Simulation summary

formula & symmetry & method & remark & onset of direct absorption at 1 per μm [eV] & calculated onset above band gap [eV] & onset of direct absorption at 10 per μm [eV] & direct absorption at 589 nm [per μm] & efficiency of an ideal solar cell 0.5 μm thick by direct absorption [%] \\
\hline
AmCrO₃ & Pnma, No. 62 & r2SCAN+U shifted to the HSE06 gap & - & 2.81 & 0.00 & 3.06 & 0.00 & 6.9 \\
KVCl4 & I-4 & r2SCAN+U+rVV10 shifted to the HSE06 gap & - & 3.54 & 0.12 & 3.66 & 0.00 & 1.0 \\
CmSbBr₆ & C2, No. 5 & r2SCAN+rVV10 shifted to the HSE06 gap & - & 3.90 & 0.23 & 4.24 & 0.00 & 0.1 \\
Nb₂Sr₄O₉ & P6₃/m, No. 176 & r2SCAN shifted to the HSE06 gap & - & 5.56 & 0.14 & 6.06 & 0.00 & 0.0 \\
C₄H₂ClN₃O₂ & Pna2₁, No. 33 & r2SCAN+rVV10 shifted to the HSE06 gap & - & 4.03 & 0.06 & 4.07 & 0.00 & 0.0 \\
NaC₂N₃ & P2₁/c, No. 14 & r2SCAN shifted to the HSE06 gap & - & 4.80 & 0.02 & 5.05 & 0.00 & 0.0 \\
PuY₂K₃O₆ & C2/m, No. 12 & r2SCAN shifted to the HSE06 gap & - & 3.08 & 0.24 & 4.07 & 0.00 & 4.3 \\
MnSrO₃ & P6₃mc, No. 186 & r2SCAN+U shifted to the HSE06 gap & - & 4.29 & 0.39 & 4.54 & 0.00 & 0.0 \\
C₈H₁₆CuIN₂ & C222₁, No. 20 & r2SCAN+rVV10 shifted to the HSE06 gap & - & 4.64 & 0.34 & 5.66 & 0.00 & 0.0 \\
CrInSbF₆ & P1, No. 1 & r2SCAN+U+rVV10 shifted to the HSE06 gap & - & 3.65 & 0.31 & 4.00 & 0.00 & 0.6 \\
LaPuO2I2 & P4mm & r2SCAN+rVV10 shifted to the HSE06 gap & - & 2.97 & 0.01 & 5.26 & 0.00 & 4.3 \\
UK₂Br₅ & Pnma, No. 62 & r2SCAN+U shifted to the HSE06 gap & - & 3.13 & 0.01 & 3.66 & 0.00 & 3.1 \\
MoBa₃N₄ & Pbca, No. 61 & r2SCAN shifted to the HSE06 gap & - & 2.92 & 0.12 & 3.26 & 0.00 & 5.6 \\
FeMn₃Cl₈ & C2/m, No. 12 & r2SCAN+U+rVV10 shifted to the HSE06 gap & - & 5.07 & 1.44 & 5.93 & 0.00 & 0.0 \\
Cs₂Sb₄O₁₁ & C2/m, No. 12 & r2SCAN shifted to the HSE06 gap & - & 4.38 & 0.58 & 5.03 & 0.00 & 0.0 \\
Al₁₀Ba₃GeO₂₀ & C2/m, No. 12 & r2SCAN shifted to the HSE06 gap & - & 6.72 & 0.45 & 7.55 & 0.00 & 0.0 \\
CsPN₂ & C2/c, No. 15 & r2SCAN shifted to the HSE06 gap & - & 5.23 & 0.52 & 6.49 & 0.00 & 0.0 \\
WCaSr₂N₄ & Pmn2₁, No. 31 & r2SCAN shifted to the HSE06 gap & - & 3.53 & 0.41 & 3.99 & 0.00 & 1.1 \\
double perovskite ScCa₂SbO₆ & - & r2SCAN shifted to the HSE06 gap & - & 6.20 & 0.42 & 6.51 & 0.00 & 0.0 \\
Ac₃PmRb₄O₈ & R-3m, No. 166 & r2SCAN shifted to the HSE06 gap & 4f levels left out & 4.55 & 0.26 & 5.15 & 0.00 & 0.0 \\
YNd₂K₃Se₆ & C2/m, No. 12 & r2SCAN+rVV10 shifted to the HSE06 gap & 4f levels left out & 3.33 & 0.66 & 3.45 & 0.00 & 1.7 \\
CaSbF₅ & P2₁/c, No. 14 & r2SCAN shifted to the HSE06 gap & - & 6.22 & 0.44 & 6.53 & 0.00 & 0.0 \\
C3H4AgN3 & Pna21 & r2SCAN+rVV10 shifted to the HSE06 gap & - & 5.35 & 0.05 & 5.78 & 0.00 & 0.0 \\
NpScSr₂O₆ & P2₁/c, No. 14 & r2SCAN shifted to the HSE06 gap & - & 3.46 & 0.44 & 5.32 & 0.00 & 1.2 \\
Bi3B5O12 & Pnma & r2SCAN+rVV10 shifted to the HSE06 gap & - & 5.06 & 0.37 & 5.73 & 0.00 & 0.0 \\
CoLi₂I₄ & I-42m, No. 121 & r2SCAN+U+rVV10 shifted to the HSE06 gap & - & 3.51 & 0.12 & 3.69 & 0.00 & 1.2 \\
SmB₇O₁₆H₈ & P-1, No. 2 & r2SCAN+rVV10 shifted to the HSE06 gap & 4f levels left out & 7.92 & 0.10 & 8.65 & 0.00 & 0.0 \\
Sr₂HF₁₀P & P-1, No. 2 & r2SCAN shifted to the HSE06 gap & - & 9.11 & 0.16 & 11.08 & 0.00 & 0.0 \\
C4H8AgNO3S2 & P21/c & r2SCAN+rVV10 shifted to the HSE06 gap & - & 4.01 & 0.14 & 4.12 & 0.00 & 0.0 \\
AlAsBr₆ & C2/m, No. 12 & r2SCAN+rVV10 shifted to the HSE06 gap & - & 3.45 & 0.03 & 3.65 & 0.00 & 1.5 \\
VTiLaO₆ & P3, No. 143 & r2SCAN shifted to the HSE06 gap & - & 4.20 & 0.07 & 4.27 & 0.00 & 0.0 \\
TlAgFe2Cl8 & R-3 & r2SCAN+U+rVV10 shifted to the HSE06 gap & - & 2.87 & 0.00 & 2.97 & 0.00 & 5.4 \\